Simulation summary

Calculations on BiSbSe$_{2}$I$_{2}$ (Pmn2$_{1}$) with PBE+D3(BJ) yield an electron band mass of 0.26 m₀. Calculations on SnNbS$_{4}$ (P2/m) (lattice fixed to that of VSnS$_{4}$) with rVV10 yield a density of states N(E) averaged over approximately E$_{F}$ ± 0.4 eV of 0.351 states/eV per atom. Calculations on VMgPCl (P4/mmm) (lattice fixed to that of MgVPBr) with revPBE yield a magnetic moment per atom of 0.00 μB/atom. With MACE-MPA-0 (machine-learned potential), we obtain for Sc2TiBiO6 (R3) (biaxially strained by +1.6% in the (11-20) plane) a cell volume per atom of 12.9 Å³ per atom. Calculations on Sn$_{4}$AgAu$_{2}$Co (P2/m) (+1% [010] uniaxial strain) with DFT (PBEsol) yield a magnetic moment per atom of 0.04 μB/atom. With DFT (PBEsol), we obtain for Pb2CuIn (P4/mmm) a ρ × λ (directional average) of 9.483 10⁻¹⁶ Ω m², a resistivity–mean free path product in the basal plane of 9.776 10⁻¹⁶ Ω m², a product of resistivity and electron mean free path along the c direction of 8.947 10⁻¹⁶ Ω m², a Poisson's ratio (Hill) of 0.421, an aggregate compressional wave velocity V$_{P}$ of 2.599 km/s and an isotropic aggregate V$_{S}$ of 0.961 km/s. With DFT (PBE), we obtain for rhombohedral BiAgSe$_{2}$ ((10$\bar{1}$0) in-plane biaxial strain of -0.8%) a strain perpendicular to the (10$\bar{1}$0) plane of 0.801 %. With r2SCAN meta-GGA, we obtain for MnFe (Pm$\bar{3}$m) an E$_{form}$ of 0.25 eV/atom. With DFT (PBE), we obtain for GaSbP$_{2}$ (P$\bar{4}$m2) an E$_{form}$ of 0.13 eV/atom. With PBE+D3(BJ), we obtain for Sn4S5Se3 (P3m1) (+1.6% biaxial strain in the (0001) plane) an electron band mass of 0.33 m₀. With DFT-LDA, we obtain for Ge3N4 (Fd-3m) (on the lattice of Si3N4) an electron band mass of 0.37 m₀. With PBE+SOC, we obtain for HfTiGe2 (P21/m) (remark: doubtful) a density of states N(E) averaged over approximately E$_{F}$ ± 0.2 eV of 0.256 states/eV per atom.